| compound | space group | method | remark | hole effective mass (harmonic mean over directions) [m0] |
|---|---|---|---|---|
| CsRbTiF6 | P3m1 | DFT-PBE | doubtful | 8.217 |
| Al4GeO8 | C2/m | DFT-r2SCAN | - | 4.448 |